Calculated properties

[r2SCAN] Fe7Si4 (P-6m2): density of states within about 0.4 eV of the Fermi level = 0.597 states/eV per atom, spin polarisation near the Fermi level = -33.02 %, largest spin moment on one atom = 2.693 μB